{"formula": "Si–O bond cleavage in SiH2(OH)–OSiH3 (HSQ cluster model) by H3PO4 in aqueous solution", "case": "3 further explicit waters, etchant at 1 mol/L, associative path", "xc": "r²SCAN-D4/SMD//B3LYP-D4", "remark": "this method missed its lab check; the change with temperature is unreliable", "log10 of the Eyring rate per bond in s⁻¹ (80 °C, 1 mol/L of etchant)": 2.3, "log10 of the Eyring rate per bond in s⁻¹ (160 °C, 1 mol/L of etchant)": 2.3}
{"formula": "cleavage of the Si–Ge bond by aqueous OH⁻ in the SiHF2-GeH3 cluster model of SiGe", "case": "3 further explicit waters, etchant at 1 mol/L, associative path", "xc": "PBE0-D3(BJ)/SMD//B3LYP-D4", "remark": "this method missed its lab check; the change with temperature is unreliable; rough, as its top isn't a saddle; ωB97M-V's barriers for Ge and SiGe are far above those from measured etch rates", "log10 of the Eyring rate per bond in s⁻¹ (80 °C, 1 mol/L of etchant)": 5.1}